HSEsol predicts that Ge3Si in R-3 has a density of electronic states g(E) within roughly 0.4 eV on either side of the Fermi level of 0.135 states/eV per atom.